{"compound": "CaAg5Al7", "space_group": "Imm2", "method": "DFT (r2SCAN)", "shear modulus [GPa]": 53, "Young's modulus [GPa]": 132}
{"compound": "MnFeCo2", "space_group": "P4/mmm", "method": "DFT (r2SCAN)", "shear modulus [GPa]": 118, "Young's modulus [GPa]": 293}
{"compound": "PbMn2F6", "space_group": "P-31m", "method": "r²SCAN+U", "shear modulus [GPa]": 21, "Young's modulus [GPa]": 57}
{"compound": "Mg18Zn8FeO27", "space_group": "C2/m", "method": "DFT (r2SCAN)", "shear modulus [GPa]": 103, "Young's modulus [GPa]": 258}
{"compound": "NiSnP", "space_group": "Pbca", "method": "DFT (r2SCAN)", "shear modulus [GPa]": 72, "Young's modulus [GPa]": 178}
{"compound": "In2BiAs", "space_group": "P-4m2", "method": "r²SCAN+rVV10", "shear modulus [GPa]": 21, "Young's modulus [GPa]": 54}
{"compound": "GeMoO2", "space_group": "P-1", "method": "DFT (r2SCAN)", "shear modulus [GPa]": 49, "Young's modulus [GPa]": 129}
{"compound": "LaPdCd", "space_group": "P-62m", "method": "DFT (r2SCAN)", "shear modulus [GPa]": 25, "Young's modulus [GPa]": 67}